Mg2Fe2ZrTi(PO4)6 [R3] | r²SCAN+U | bulk modulus 130 GPa
Al2InAu6 [C2/c] | r²SCAN+rVV10 | bulk modulus 115 GPa
UKO3 [Pm-3m] | r2SCAN meta-GGA | bulk modulus 145 GPa
NbTiSbO6 [P21/c] | r2SCAN meta-GGA | bulk modulus 114 GPa
HfZrCu2Ga2 [Pmc21] | r2SCAN meta-GGA | bulk modulus 137 GPa
RuLaCa2O6 [Pc] | r2SCAN meta-GGA | bulk modulus 141 GPa
ordered Hf0.8Zr0.2C [I4/m] | r2SCAN meta-GGA | bulk modulus 243 GPa
NiHo2Sb4 [P-4m2] | r²SCAN+rVV10 | bulk modulus 80 GPa
Al6Cu4Ca [P-6m2] | r2SCAN meta-GGA | bulk modulus 100 GPa
Ag3GeP7 [P21/m] | r2SCAN meta-GGA | bulk modulus 76 GPa
Ga2Mg3Se6 [C2] | r²SCAN+rVV10 | bulk modulus 43 GPa
Zn7Ti6 [R-3m] | r2SCAN meta-GGA | bulk modulus 119 GPa